First-principles data

Compound & Case & Method & Remark & Segregation energy from substitutional solution in the CuAl$_{2}$ bulk (negative when the solute is bound) [eV] \\
\hline
substitutional Al on the Cu sublattice at the (211) twin boundary in θ-CuAl$_{2}$ & replacing Cu at a distance of 0.5 Å from the grain-boundary plane, 0.74 nm² per antisite atom & r2SCAN & not checked against measurements & 0.04 \\